Compound & Space group & Case & Functional & Span of ¹¹⁹Sn chemical isomer shifts among the tin sites [mm/s] & ΔEQ(¹¹⁹Sn) [mm/s] \\
\hline
Pt3Sn2 & No. 63 & element: Sn & r²SCAN & 0.16 & 0.95 \\
ErAgSn & No. 186 & element: Sn & r²SCAN+rVV10 & 0.00 & 0.48 \\